Calculated properties

monoclinic LiAgCo2O4 in No. 12 by PBEsol -> electron band mass 0.90 m_0
Bi4Sb2S9, sheet by r2SCAN -> electron band mass 0.17 m_0
orthorhombic Hf2GeN4 in No. 74 by BLYP -> electron band mass 0.46 m_0
monoclinic CdZn5Te2SSe3 in No. 8 by LDA -> electron band mass 0.09 m_0
rhombohedral BiSbI6 in No. 146, two-dimensional crystal, 1-layer slab by revPBE+D3 -> electron band mass 0.42 m_0
InGaSeTe in P3m1 by PBE+D3(BJ) (remark: doubtful: the gap is so narrow that the bands may be inverted) -> electron band mass 0.06 m_0
tetragonal PtZnO2 in No. 129, two-dimensional crystal, 1-layer slab by rev-vdW-DF2 -> electron band mass 0.17 m_0
rhombohedral GeSb2S2Te2 in No. 160, two-dimensional crystal, 1-layer slab by rev-vdW-DF2 (remark: doubtful) -> electron band mass 0.14 m_0
InGa2Se2S in Cm, sheet, 1 layer by r2SCAN+rVV10 -> electron band mass 0.22 m_0
rhombohedral GeBiSbTe4 in No. 160 by TPSS -> electron band mass 0.10 m_0
NiTiCl6 in R3, sheet, 1 layer by LDA (remark: doubtful) -> electron band mass 3.20 m_0
tetragonal Sr3CaHf2Sn2O12 in No. 81 by PBEsol -> electron band mass 0.38 m_0
monoclinic Sn3S2Se4 in No. 12 by PBE -> electron band mass 0.30 m_0
Al3Ga2AsSb4 in Cm by PBE -> electron band mass 0.05 m_0
monoclinic In2ScGaZn2O8 in No. 6 by PBEsol -> electron band mass 0.24 m_0
CdAlInO4 in Imma by PBE -> electron band mass 0.21 m_0
monoclinic ordered Sn0.5Ge2.5N4 in No. 6 by PBEsol -> electron band mass 0.22 m_0
monoclinic HfSSe in No. 10, two-dimensional crystal, 3-layer stack by r2SCAN+D3(BJ) -> electron band mass 0.38 m_0
cubic HgIn2S4 (mercury indium sulfide) in No. 227 by PBE+D3(BJ) -> electron band mass 0.07 m_0
orthorhombic GeSi2O6 in No. 21 by PBEsol -> electron band mass 0.54 m_0
Sn3Ge5S4Se4 in Pm by LDA (remark: doubtful: differences from other cells or methods may come from unequal k-meshes, smearings or other settings) -> electron band mass 0.41 m_0
tetragonal HfZrTi2O8 in No. 89 by PBEsol -> electron band mass 2.98 m_0
ε-indium monoselenide by PBE+D3(BJ) -> electron band mass 0.07 m_0; vs measured: InSe (phase not stated): electron mass 0.143 m_e
cubic BaSrZrTiO6 in No. 216 by WC -> electron band mass 0.57 m_0
monoclinic In6AlGaP8 in No. 6 by PBEsol -> electron band mass 0.08 m_0
hexagonal CsRbMg2Br3I3 in No. 187 by BLYP+D3 -> electron band mass 0.29 m_0
rhombohedral ordered GaTe0.5Se0.5 in No. 160, two-dimensional crystal, 1-layer slab by PBE+D3(BJ) -> electron band mass 0.16 m_0
rhombohedral Bi2LaFeO6 in No. 146 by WC (remark: doubtful) -> electron band mass 4.09 m_0
monoclinic GaAlIn2O6 in No. 6 by PBEsol -> electron band mass 0.20 m_0
Janus SnSSe in No. 156, two-dimensional crystal, 3-layer stack by PBE+D3(BJ) -> electron band mass 0.36 m_0
Rb2Cu2Ti2PN3 in Fmm2 by PBEsol -> electron band mass 0.89 m_0
monoclinic InGaAl2O6 in No. 8 by PBE -> electron band mass 0.29 m_0